First-principles data

V2Ni6Cu in P42/mnm by r²SCAN => mean Bader basin volume (V) 9.2 Å³, mean Bader basin volume (Ni) 11.5 Å³, mean Bader basin volume (Cu) 11.2 Å³